Computed values

At the optB88-vdW//r2SCAN+rVV10 level, the reaction Hf(MeCp)2Me(OMe) → Hf(MeCp)2(OMe)* + Me* (Hf(MeCp)2Me(OMe) = methoxo(methyl)bis(methylcyclopentadienyl)hafnium) at a full inhibitor layer of (dimethylamino)trimethylsilane (bound by SiMe3(NMe2) → SiC5H14N* + ½ H2; 1.9 per nm²) on clean Ru(0001) (surface cell area 1.57 nm²) (remark: not checked against measurements; a product has no bond to the surface, and might desorb; the inhibitors move aside, over an unknown barrier) shows a reaction energy to the adsorbed products, relative to the separated reactants of 0.14 eV.
At the rev-vdW-DF2//r2SCAN+rVV10 level, the reaction MoO2(acac)2 → C10H13MoO6* + H* (by C-H scission; MoO2(acac)2 = bis(acetylacetonato)dioxomolybdenum) at a full inhibitor layer of aniline (bound by aniline → C6H6N* + ½ H2; 2.6 per nm²) on bare Mo(110) (1.54 nm² cell) (remark: not checked against measurements; a product has no bond to the surface, and might desorb) shows a reaction energy to the adsorbed products, relative to the separated reactants of -0.82 eV.